First-principles data

r²SCAN run on WMo in No. 227 finished: electrical resistivity of a square nanowire 8 nm wide at room temperature (r2SCAN) = 18.0 uOhm cm
r²SCAN run on Ta₂Si in No. 140 finished: electrical resistivity of a square nanowire 8 nm wide at room temperature (r2SCAN) = 39.5 uOhm cm
r²SCAN run on Hf2ZrC3 in P-3m1 finished: electrical resistivity of a square nanowire 8 nm wide at room temperature (r2SCAN) = 51.7 uOhm cm
r²SCAN run on Zr₂Zn₂In in No. 65 finished: electrical resistivity of a square nanowire 8 nm wide at room temperature (r2SCAN) = 45.3 uOhm cm
r²SCAN run on Ta₂CrB₂ in No. 127 finished: electrical resistivity of a square nanowire 8 nm wide at room temperature (r2SCAN) = 45.3 uOhm cm
r²SCAN run on Pr2MgSi2 in P4/mbm finished: electrical resistivity of a square nanowire 8 nm wide at room temperature (r2SCAN) = 60.7 uOhm cm
r²SCAN run on Ta₂W₅ in No. 166 finished: electrical resistivity of a square nanowire 8 nm wide at room temperature (r2SCAN) = 16.3 uOhm cm
r²SCAN run on δ-Ni2Al3 in P-3m1 finished: electrical resistivity of a square nanowire 8 nm wide at room temperature (r2SCAN) = 17.8 uOhm cm